Computed values

Task: estimate the DFT (r2SCAN) result for (O2)Zn2F5 (space group Cmmm, #65).
Answer: interband contribution to ε_2 at 0.5 eV 3.4, interband contribution to ε_2 at 0.75 eV 3.6, interband contribution to ε_2 at 1 eV 1.4, interband contribution to ε_2 at 1.25 eV 1.8, interband contribution to ε_2 at 1.5 eV 3.2 and interband contribution to ε_2 at 2 eV 1.1

Task: estimate the DFT (r2SCAN) result for Y2ScIr2 (space group P4/mbm).
Answer: interband contribution to ε_2 at 3 eV 15 and interband contribution to ε_2 at 5 eV 6.7

Task: estimate the r²SCAN+rVV10 result for Ba3Pt4Sb4 (space group Immm).
Answer: interband contribution to ε_2 at 0.5 eV 37, interband contribution to ε_2 at 0.75 eV 27, interband contribution to ε_2 at 1 eV 25, interband contribution to ε_2 at 1.25 eV 24, interband contribution to ε_2 at 1.5 eV 19 and interband contribution to ε_2 at 2 eV 13

Task: estimate the DFT (r2SCAN) result for Cu2Ag2Zn3 (space group C2/m, #12).
Answer: interband contribution to ε_2 at 0.5 eV 47, interband contribution to ε_2 at 0.75 eV 31, interband contribution to ε_2 at 1 eV 16, interband contribution to ε_2 at 1.25 eV 8.6, interband contribution to ε_2 at 1.5 eV 5.5 and interband contribution to ε_2 at 2 eV 4.9

Q: What does DFT (r2SCAN) give for Ca2RhCu (space group P21/m, #11)?
A: The interband contribution to ε_2 at 3 eV is 10 and the interband contribution to ε_2 at 5 eV is 3.3.

Task: estimate the DFT (r2SCAN) result for La2Pt3AlSi4 (space group P-4m2, #115).
Answer: interband contribution to ε_2 at 0.5 eV 49, interband contribution to ε_2 at 0.75 eV 29, interband contribution to ε_2 at 1 eV 23, interband contribution to ε_2 at 1.25 eV 16, interband contribution to ε_2 at 1.5 eV 15 and interband contribution to ε_2 at 2 eV 14

Q: What does DFT (r2SCAN) give for PtAu5Zn6 (space group Immm, #71)?
A: The interband contribution to ε_2 at 3 eV is 11 and the interband contribution to ε_2 at 5 eV is 4.7.

Q: What does DFT (r2SCAN) give for CrPt6Sn (space group P4/mmm, #123)?
A: The interband contribution to ε_2 at 3 eV is 16 and the interband contribution to ε_2 at 5 eV is 7.0.